## bare tetragonal SrTiO3(001), SrO-ended, ordered monolayer of the amine C4H11N (R-NH2 → RNH2*, R = butyl), surface density 3.3 molecules per nm², 1 in each cell
optB88-vdW on rev-vdW-DF2 geometries results
remark: this kind of calculation missed its lab check; such changes were mostly too negative
surface-dipole contribution to the work function change on coating (vacuum-level step, no band bending): 0.10 eV